Computed values

Ti6Ru6OsAl [R-3m] by r2SCAN => enthalpy of formation -0.86 eV/atom
Ni<sub>4</sub>Ga<sub>3</sub>Ge<sub>4</sub> [R-3m] by LDA => enthalpy of formation -0.34 eV/atom